- OH-terminated amorphous SiO2 (4.1 OH nm⁻²), reaction O-H* + Hf(MeCp)2Me(OMe) → O-Hf(MeCp)2Me* + MeOH (Hf(MeCp)2Me(OMe) = methoxo(methyl)bis(methylcyclopentadienyl)hafnium) at a full inhibitor layer of trimethoxy(propyl)silane (bound by Si(nPr)(OMe)3 + H* → SiC5H13O2* + CH4O; 2.8 per nm²), less one molecule per cell,, surface cell area 1.45 nm²: HSE06-D3(BJ)//r2SCAN+rVV10 (remark: not checked against measurements; one patch of a glass that a learned potential made; the slab has a lower form) ΔE‡ relative to the separated reactants 0.08 eV, transition-state energy relative to the adsorbed state 0.98 eV, change in transition-state energy due to the inhibitor (inhibited − uninhibited, most favorable site on each) 1.02 eV, ΔE_rxn (separated reactants → separated products) -0.10 eV